First-principles data

Compound; System; Functional; Remark; Result
wz-AlN with a cation-site Y concentration of 33.3%; (0001) film under -1% biaxial strain, one quasirandom Al32Y16N48 supercell, lowest of the unconstrained polarization-reversal paths found, 48 f.u. reversed; HSE06 on r²SCAN+rVV10 geometries; -; theoretical Eg (at the transition state) 3.61 eV
single-layer HfS2 stacked on polar single-layer CuInP2Se6; (√3×√3)R30° on (1×1), polar layer strained to fit, with HfS2 on its Cu-bearing face and its dipole pointing toward that face; r²SCAN+rVV10; not checked against measurements; theoretical Eg 0.43 eV
polar orthorhombic (Pca21) ZrO2 with Y on 6.25% of the cation sites and Nb on 6.25% of the cation sites; clamped to the polar phase's (001) plane at +2% biaxial strain, in its own lowest orientation, one quasi-random Zr28Y2Nb2O64 cell; HSE06 on r²SCAN+rVV10 geometries; not checked against measurements; theoretical Eg (counting any defect levels) 4.72 eV
monoclinic P21/c HfO2 co-doped with Si (3.12%) and Ti (3.12%) on the cation sublattice; 0 GPa, Hf30SiTiO64 quasirandom supercell, single configuration; HSE06 on r²SCAN+rVV10 geometries; not checked against measurements; theoretical Eg (counting any defect levels) 4.68 eV
Hf0.5Zr0.5O2 (polar orthorhombic Pca2₁) doped with Sc on 12.5% of the cation sublattice and charge-balanced by vacancies on 3.12% of O sites; Hf14Zr14Sc4O62 SQS (one configuration), (111) film strained biaxially by +2%, collective polarization reversal, o-t-o path; HSE06 on r²SCAN+rVV10 geometries; the polar phase is strongly distorted; theoretical Eg (at the transition state) 5.35 eV
monolayer PtSSe on monolayer HfS2, S-Pt-Se from the bottom, in AbC AbC stacking; stacking order: bottom → top, anions: uppercase, in-plane lattices: strained to match; rev-vdW-DF2; not checked against measurements; theoretical Eg 0.74 eV
SnSSe (S-Sn-Se from the top) on GaSe in the AbbA CaB stacking; stacking order: bottom → top, anions: uppercase, in-plane lattices: strained to match; rev-vdW-DF2 with spin-orbit coupling; not checked against measurements; theoretical Eg 0.52 eV